Computed values

crystal, case, functional, remark, result
oxygen vacancy (V_O) in the vicinity of the β-Ga2O3(010)/amorphous SiO2 interface, "0.9 Å into β-Ga2O3 from interface 1, site bonded to 3 Ga", TASK, one site in one model; the same calculation in HSE06 missed its lab check, transition level above valence band of β-Ga2O3 (+2/0) 2.07 eV
C on O's site near the interface of amorphous Al2O3 on β-Ga2O3(-201), 3.4 Å into the β-Ga2O3 from interface 1, HISS, one site in one model; a metastable level in HSE06; includes a wider rearrangement of the stack; an unsure charge correction; its depth differs with its charge; the same calculation in HSE06 missed its lab check, transition level above valence band of β-Ga2O3 (+4/+3) 3.68 eV